We ran PBE on CdAg3(0001) surface [P63/mmc, no. 194] (7.1 Å film) and found that its average DOS within approximately ±0.2 eV of the Fermi level is 0.315 states/eV per atom.
When a substitutional selenium impurity at the sulfur site (Se_{S}) (site 2 of 3) in enargite Cu3AsS4 (1 in 16) is calculated with PBE, the unit-cell parameter a is 7.506 Å, the b-axis lattice constant is 6.526 Å, the lattice constant c is 6.222 Å, the average of the 4 shortest interatomic distances from the doping site is 2.428 Å and the per-atom volume change ΔV/V0 is 1.086 %.